Simulation summary

When FrGdSe$_4$ (No. 125) is calculated with r²SCAN+rVV10, the zz component of the Se electric-field-gradient tensor in its principal axis system is 54.7 ×10²¹ V/m² and the selenium electric field gradient (EFG) asymmetry parameter is 0.09.
When C$_{24}$H$_{32}$N$_{10}$NiO$_{10}$ (No. 2) is calculated with r²SCAN+rVV10, the zz component of the Ni electric-field-gradient tensor in its principal axis system is 4.53 ×10²¹ V/m², the nickel electric field gradient (EFG) asymmetry parameter is 0.32, the magnitude of e²qQ/h at the Ni site is 17.8 MHz and the highest ν$_{NQR}$(Ni) is 9.03 MHz.
We ran r2SCAN on VSn$_2$ (No. 180) and found that its zz component of the V electric-field-gradient tensor in its principal axis system is -0.96 ×10²¹ V/m², its vanadium electric field gradient (EFG) asymmetry parameter is 0.50, its magnitude of e²qQ/h at the V site is 1.21 MHz, its highest ν$_{NQR}$(V) is 0.253 MHz, its zz component of the Sn electric-field-gradient tensor in its principal axis system is -7.89 ×10²¹ V/m² and its tin electric field gradient (EFG) asymmetry parameter is 0.11.
When cubic SrTiO3 (Pm-3m) is calculated with r2SCAN, the zz component of the Sr electric-field-gradient tensor in its principal axis system is 0.00 ×10²¹ V/m², the zz component of the Ti electric-field-gradient tensor in its principal axis system is 0.00 ×10²¹ V/m², the zz component of the O electric-field-gradient tensor in its principal axis system is 1.61 ×10²¹ V/m², the oxygen electric field gradient (EFG) asymmetry parameter is 0.00, the magnitude of e²qQ/h at the O site is 0.996 MHz and the highest ν$_{NQR}$(O) is 0.299 MHz.
When PdPt$_2$Cu (No. 123) is calculated with r2SCAN, the zz component of the Pd electric-field-gradient tensor in its principal axis system is 1.04 ×10²¹ V/m², the palladium electric field gradient (EFG) asymmetry parameter is 0.00, the magnitude of e²qQ/h at the Pd site is 16.6 MHz, the highest ν$_{NQR}$(Pd) is 4.97 MHz, the zz component of the Cu electric-field-gradient tensor in its principal axis system is -0.67 ×10²¹ V/m² and the copper electric field gradient (EFG) asymmetry parameter is 0.00.
We ran r2SCAN on Pa$_4$VO$_{10}$ (No. 166) and found that its zz component of the V electric-field-gradient tensor in its principal axis system is -4.93 ×10²¹ V/m², its vanadium electric field gradient (EFG) asymmetry parameter is 0.09, its magnitude of e²qQ/h at the V site is 6.20 MHz and its highest ν$_{NQR}$(V) is 1.33 MHz.
We ran r2SCAN on ThAg$_2$P$_2$ (No. 164) and found that its zz component of the Th electric-field-gradient tensor in its principal axis system is 11.5 ×10²¹ V/m², its thorium electric field gradient (EFG) asymmetry parameter is 0.00, its magnitude of e²qQ/h at the Th site is 866 MHz, its highest ν$_{NQR}$(Th) is 260 MHz, its zz component of the Ag electric-field-gradient tensor in its principal axis system is 0.86 ×10²¹ V/m² and its silver electric field gradient (EFG) asymmetry parameter is 0.00.
When Ca$_2$AgGe (No. 123) is calculated with r2SCAN, the zz component of the Ge electric-field-gradient tensor in its principal axis system is 10.7 ×10²¹ V/m², the germanium electric field gradient (EFG) asymmetry parameter is 0.00, the magnitude of e²qQ/h at the Ge site is 50.9 MHz and the highest ν$_{NQR}$(Ge) is 8.48 MHz.